Simulation summary

CoV$_{2}$Ti in Immm, no. 71 by DFT-r2SCAN -> average Bader volume of Ti 10.2 Å3, average Bader volume of V 13.0 Å3, average Bader volume of Co 16.8 Å3